Formula  Case  Method  Remark  Result
gas-phase reaction Mg(tBu)Cl → MgCl + tBu  -  ωB97M(2)//PBE0-D3(BJ)  not checked against measurements  ΔH_diss(298 K) of the bond 197.7 kJ/mol
transition state for the insertion reaction MoOCl₃ + SiH₂ → MoO(SiH₂Cl)Cl₂ in the gas phase  doublet path, step 2 of 2  ωB97X-D3(BJ)  -  r(Mo–Cl) of the scissile bond 2.82 Å; Mayer bond order of the reaction's scissile Mo–Cl bond 0.31; separation of the molybdenum and silicon atoms between which the reaction forms a bond 2.46 Å; molybdenum-silicon bond order from Mayer analysis for the bond that the reaction forms 0.95; separation of the silicon and chlorine atoms between which the reaction forms a bond 2.11 Å; silicon-chlorine bond order from Mayer analysis for the bond that the reaction forms 0.96
amorphous In-Ga-Zn oxide (In:Ga:Zn = 1:4:1)  In atom (with a share of the trapped electrons; neighbours O at 2.10, 2.12, 2.16 and 2.35 Å; nearest metal Ga at 2.74 Å; 1.77 Å from the defect) at an O vacancy holding one H (charge -1; as H on metal; the missing O was bonded to 1 In and 2 Ga; nearest metals Ga at 1.7 Å, In at 1.8 Å, Ga at 2.3 Å, Ga at 3.2 Å and Ga at 3.3 Å)  HSE06 on r2SCAN geometries  such values missed their lab check, which had only other elements; a learned potential made the glass; metals trap two of the electrons, and in HSE06 such forms are almost never as stable as charge +1  ¹¹⁵In quadrupole coupling C_Q (eQV_zz/h) -154 MHz; EFG asymmetry parameter η 0.57
Ti(OiPr)4 adsorbed on bare rutile SnO2(110)  coverage 0.58 per nm², intact  ωB97M-V//r2SCAN+rVV10  not checked against measurements; depends on the slab's thickness  energy of adsorption, negative when adsorption is favorable -3.65 eV